Simulation summary

## WRu2Co (space group No. 123), lattice parameters set to TaRu2Co values
GGA-PBEsol results
nearest-neighbor distance averaged over all atoms: 2.667 Å
average of the 12 shortest interatomic distances from the W site: 2.669 Å